Crystal & Symmetry & Theory & Result \\
\hline
Mg8PtSn2 & Immm & DFT-r2SCAN & electric field gradient Vzz at Pt -8.93 ×10²¹ V/m²; EFG asymmetry parameter η at the Pt site 0.69 \\
BiAu2La & P6_3/mmc, #194 & r2SCAN+rVV10 & electric field gradient Vzz at Au -9.22 ×10²¹ V/m²; EFG asymmetry parameter η at the Au site 0.00 \\
IrBaSi & Cmce, #64 & DFT-r2SCAN & electric field gradient Vzz at Ir 29.5 ×10²¹ V/m²; EFG asymmetry parameter η at the Ir site 0.71 \\
Ga2IrSr & Cmcm, #63 & DFT-r2SCAN & electric field gradient Vzz at Ir 17.1 ×10²¹ V/m²; EFG asymmetry parameter η at the Ir site 0.01 \\
HgAg2Cs3Cl9 & P-3m1, #164 & r2SCAN+rVV10 & electric field gradient Vzz at Hg -0.92 ×10²¹ V/m²; EFG asymmetry parameter η at the Hg site 0.00; Hg NQCC (absolute value) 8.59 MHz; max. NQR freq. (Hg) 4.30 MHz \\
Ir3Mg2Si & R-3m, #166 & DFT-r2SCAN & electric field gradient Vzz at Ir -29.9 ×10²¹ V/m²; EFG asymmetry parameter η at the Ir site 0.03 \\
Al3Au6Ca2 & R-3c, #167 & DFT-r2SCAN & electric field gradient Vzz at Au 19.3 ×10²¹ V/m²; EFG asymmetry parameter η at the Au site 0.62 \\
CoGeIrO6 & P-31c, #163 & r2SCAN+U & electric field gradient Vzz at Ir 7.69 ×10²¹ V/m²; EFG asymmetry parameter η at the Ir site 0.10; Ir NQCC (absolute value) 152 MHz; max. NQR freq. (Ir) 75.9 MHz \\
La6Rh3Pt & P21/m & DFT-r2SCAN & electric field gradient Vzz at Pt -14.2 ×10²¹ V/m²; EFG asymmetry parameter η at the Pt site 0.06 \\
AuCu6Ni & P4/mmm, #123 & DFT-r2SCAN & electric field gradient Vzz at Au -1.64 ×10²¹ V/m²; EFG asymmetry parameter η at the Au site 0.00 \\
AuPd8Se2 & Cm, #8 & DFT-r2SCAN & electric field gradient Vzz at Au 10.7 ×10²¹ V/m²; EFG asymmetry parameter η at the Au site 0.21; Au NQCC (absolute value) 141 MHz; max. NQR freq. (Au) 71.2 MHz \\
AuNiSr2As2 & P-6m2, #187 & DFT-r2SCAN & electric field gradient Vzz at Au 45.0 ×10²¹ V/m²; EFG asymmetry parameter η at the Au site 0.00; Au NQCC (absolute value) 595 MHz; max. NQR freq. (Au) 297 MHz \\
OsLa3 & Pnma, #62 & DFT-r2SCAN & electric field gradient Vzz at Os 28.2 ×10²¹ V/m²; EFG asymmetry parameter η at the Os site 0.23; Os NQCC (absolute value) 586 MHz; max. NQR freq. (Os) 296 MHz \\
ZrNiAuAl & P63mc & DFT-r2SCAN & electric field gradient Vzz at Au -2.35 ×10²¹ V/m²; EFG asymmetry parameter η at the Au site 0.00; Au NQCC (absolute value) 31.0 MHz; max. NQR freq. (Au) 15.5 MHz \\
Sc4Rh3Ir & I4/mmm & DFT-r2SCAN & electric field gradient Vzz at Ir -0.75 ×10²¹ V/m²; EFG asymmetry parameter η at the Ir site 0.00 \\
In2Pt4Pd2B & I4/mmm, #139 & DFT-r2SCAN & electric field gradient Vzz at Pt -10.4 ×10²¹ V/m²; EFG asymmetry parameter η at the Pt site 0.52 \\
In2NiLa6 & P-62m, #189 & DFT-r2SCAN & electric field gradient Vzz at Ni 8.01 ×10²¹ V/m²; EFG asymmetry parameter η at the Ni site 0.02; Ni NQCC (absolute value) 31.4 MHz; max. NQR freq. (Ni) 15.7 MHz; electric field gradient Vzz at In 14.6 ×10²¹ V/m²; EFG asymmetry parameter η at the In site 0.05 \\
PtNiY2C & P4/mmm, #123 & DFT-r2SCAN & electric field gradient Vzz at Pt 0.89 ×10²¹ V/m²; EFG asymmetry parameter η at the Pt site 0.00 \\
Sc4CN & C2/m & DFT-r2SCAN & electric field gradient Vzz at C 0.80 ×10²¹ V/m²; EFG asymmetry parameter η at the C site 0.19; electric field gradient Vzz at N 0.83 ×10²¹ V/m²; EFG asymmetry parameter η at the N site 0.64; N NQCC (absolute value) 0.409 MHz; max. NQR freq. (N) 0.372 MHz \\
HgZn(AsO4)(OH) & Pnma & DFT-r2SCAN & electric field gradient Vzz at Hg -45.2 ×10²¹ V/m²; EFG asymmetry parameter η at the Hg site 0.09; Hg NQCC (absolute value) 423 MHz; max. NQR freq. (Hg) 212 MHz \\
AuZr2O2 & I4/mmm & DFT-r2SCAN & electric field gradient Vzz at Au 43.3 ×10²¹ V/m²; EFG asymmetry parameter η at the Au site 0.00; Au NQCC (absolute value) 573 MHz; max. NQR freq. (Au) 286 MHz \\
TaWIr2 & P4/mmm & DFT-r2SCAN & electric field gradient Vzz at Ir -2.29 ×10²¹ V/m²; EFG asymmetry parameter η at the Ir site 0.56; Ir NQCC (absolute value) 45.2 MHz; max. NQR freq. (Ir) 23.7 MHz \\
ScHf2Ir9 & P4/mmm & DFT-r2SCAN & electric field gradient Vzz at Hf -0.60 ×10²¹ V/m² \\
Ga6Zn12Au & R-3, #148 & DFT-r2SCAN & electric field gradient Vzz at Au 27.5 ×10²¹ V/m²; EFG asymmetry parameter η at the Au site 0.00; Au NQCC (absolute value) 363 MHz; max. NQR freq. (Au) 182 MHz \\